Compound; Functional; Remark; Rate constant k_hop(25 °C) per path, second easiest direction [s⁻¹]; Rate constant k_hop(100 °C) per path, second easiest direction [s⁻¹]; Rate constant k_hop(250 °C) per path, second easiest direction [s⁻¹]; Rate constant k_hop(400 °C) per path, second easiest direction [s⁻¹]
single Pt adatom on clean GaN(10-10); transition-state theory on rev-vdW-DF2 with r2SCAN+rVV10's prefactor; the same calculation in r2SCAN+rVV10 missed its lab check on barriers; 9e-12; 4.6e-07; 0.11; 100
isolated W adatom on Cu(110); transition-state theory on RPBE with r2SCAN+rVV10's prefactor; "the same calculation in r2SCAN+rVV10 missed its lab check on barriers; the adatom is metastable, as it's lower once it enters or rearranges the surface; functionals disagree on its spin"; 1.5e-15; 4.7e-10; 0.00086; 2.6
single Ru adatom on clean AlN(10-10); transition-state theory on r2SCAN+rVV10; "this method missed its lab check on barriers; functionals disagree on its spin"; 6.8e-07; 0.0033; 52; 11000
isolated Pd adatom on W(211); transition-state theory on PBEsol; "the same calculation in r2SCAN+rVV10 missed its lab check on barriers; the search for paths was incomplete"; 9.1e-08; 0.00065; 16; 4400